DFT results

Calculations on BCl3 on (1×1)-H/Ru(0001), H at fcc sites (not dissociated, surface concentration 0.99E14 cm-2) with r²SCAN+rVV10 yield a shortest adsorbate-surface Cl(ads)···Ru(surf) contact (non-bonded) of 3.92 Å and a largest Δd(B-Cl) on adsorption of 0.001 Å.